Computed values

PET-OMat-S+D3(BJ) (machine-learned potential) predicts that orthorhombic Be1 Hg1 Te3 Zn1 in #44 has an E_f of -0.22 eV/atom.
PET-MAD-S 1.6 (machine-learned potential) predicts that Mo2As3 in P21/m has an E_f of -0.23 eV/atom.
SevenNet-0 (machine-learned potential) gives monoclinic Fe5 Mn1 Ni6 in #8 an E_f of -0.02 eV/atom.
DFT (PBEsol) gives tetragonal Ge4 La4 N4 Pd3 Pt1 in #121 an E_f of -1.02 eV/atom.
PET-OMat-S (machine-learned potential) predicts that cubic Al1 Ga3 Mn4 Nb4 Ni4 in #215 has an E_f of -0.20 eV/atom.
DFT (LDA) predicts that orthorhombic Al5 As1 P1 Sb3 in #44 (remark: doubtful: it includes the strain energy of another functional's geometry) has an E_f of -0.25 eV/atom.
rev-vdW-DF2 predicts that rhombohedral Ca1 Mg1 P2 Se6 in #146 has an E_f of -0.74 eV/atom.
DFT (r2SCAN) gives Sc3GeTe2 in C2/c an E_f of -1.27 eV/atom.
PET-OMat-S (machine-learned potential) gives BaSr2Zn4 in Immm an E_f of -0.21 eV/atom.
r2SCAN-L gives tetragonal C1 N2 Nb1 Ti2 in #139 (remark: doubtful: it includes the strain energy of another functional's geometry) an E_f of -1.43 eV/atom.
TM gives orthorhombic In1 La2 in #62 (remark: doubtful: it includes the strain energy of another functional's geometry) an E_f of -0.41 eV/atom.
mBEEF gives monoclinic Co1 Pd1 Y4 in #15 (remark: doubtful: it includes the strain energy of another functional's geometry) an E_f of -0.37 eV/atom.
DFT (LDA) gives V3Mn in Fm-3m (remark: doubtful: it includes the strain energy of another functional's geometry) an E_f of -0.16 eV/atom.
hybrid DFT (HSE06) predicts that GaAl4AsSb4 in R3m (remark: doubtful: it includes the strain energy of another functional's geometry) has an E_f of -0.30 eV/atom.
hybrid DFT (HSE06) gives tetragonal Co1 Pd1 Zr4 in #124 (remark: doubtful: it includes the strain energy of another functional's geometry) an E_f of -0.29 eV/atom.
PBEsol+D3(BJ) gives SrSnO3 in R-3c (remark: doubtful: it includes the strain energy of another functional's geometry) an E_f of -2.44 eV/atom.